DFT results

[r²SCAN on HSE06 geometries] aluminum nitride, calcium atom occupying an aluminum lattice site next to a boron atom occupying an aluminum lattice site (Ca_Al–B_Al), charge 0, spin 1/2, about Cs symmetry, nucleus: N with 3 Al at 1.91 to 1.92 Å, with the most spin: ¹⁴N quadrupole coupling constant e²qQ/h = 5.44 MHz, ∫(ρ↑ − ρ↓) dV over the atom's Voronoi cell = 0.793 electrons